First-principles data

compound  space group  system  theory  remark  result
isolated slab with 6 metal-atom layers built from bulk P42/nmc Hf$_{0.5}$Zr$_{0.5}$O$_{2}$ in the (001) orientation  -  indexed using lattice parameters 3.6, 3.6 and 5.2 Å, Hf planes alternating with Zr planes, 2 exchange(s) of type O → 2 F per 26 Å² on each of the two surfaces  one-shot HSE06 on r2SCAN+rVV10 orbitals and geometries  not checked against measurements; it may have no barrier to the lower form; only metastable; the k-mesh can miss a band edge  mean electron affinity χ of the two faces, referenced to the bulk conduction band minimum 3.39 eV
beta-Ga$_{2}$O$_{3}$  No. 12  Mg$_{Ga}$ center, Wyckoff position 4i, 6-fold coordinated by O, average bond length 2.00 Å  DD-RSH-CAM  -  magnitude of the Mg displacement from its lattice site for defect charge +1 0.19 Å
amorphous multicomponent oxide with In, Ga and Zn cations in a mole ratio of 3:2:1  -  15 non-hydroxyl O atoms (those within 4 Å of the defect) at interstitial H (charge +1; as a hydroxyl; nearest metals In at 2.5 Å, Zn at 2.5 Å, Zn at 2.8 Å, In at 2.9 Å and In at 3.0 Å)  r²SCAN  not checked against measurements; a learned potential made the glass; without the cell's charged background, about 0.2 eV higher per unit of positive charge  mean initial-state O 1s core-level shift (CLS) in binding energy vs. the same atoms without the defect 0.10 eV
bare θ-TaN(0001), ending in Ta  -  ordered monolayer of the thiol C18H38S (R-SH → RS* + ½ H2, R = octadecyl), molecular coverage 5.38 nm⁻², 2 per periodic cell  optB88-vdW on rev-vdW-DF2 geometries  not checked against measurements; the uncoated surface has a lower, rebuilt form  ΔE$_{rxn}$ per molecule (vs uncoated surface + gas, negative if favourable) -4.72 eV